According to rVV10, tetradymite (Bi2STe2) has an energy of formation of -0.34 eV per atom.
At the rVV10 level, BrCl3Hf2S4 [P1, triclinic] shows an energy of formation of -1.50 eV per atom.
According to r²SCAN, Cd4Se2Te3Zn [R3m, rhombohedral] has an energy of formation of -0.63 eV per atom.
At the LDA level, AlAsB3Sb3 [Pmm2, orthorhombic] shows an energy of formation of 0.26 eV per atom.
At the LDA level, Ga2HfIr4Zr [Cmmm, orthorhombic] (remark: doubtful: it includes the strain energy of another functional's geometry) shows an energy of formation of -0.77 eV per atom.
At the GGA-PBEsol level, BaPbCl4 [P4/mmm] shows an energy of formation of -1.92 eV per atom.
According to r²SCAN, Mg2CdZnSe3S [Cm] has an energy of formation of -1.17 eV per atom.
At the MS0 level, Hf3Te [Pm-3m, cubic] shows an energy of formation of -0.23 eV per atom.
At the rev-vdW-DF2 level, Hg3Mg3S5Te [P3m1, trigonal] shows an energy of formation of -0.82 eV per atom.
At the r²SCAN+D3(BJ)-ATM level, HgZn3SeTe3 [Pmm2] shows an energy of formation of -0.49 eV per atom.
According to HSE, Mo4W [R-3m, rhombohedral] has an energy of formation of 0.00 eV per atom.
According to HSE, Sr2SbBr [P4/mmm] (remark: doubtful: it includes the strain energy of another functional's geometry) has an energy of formation of -1.61 eV per atom.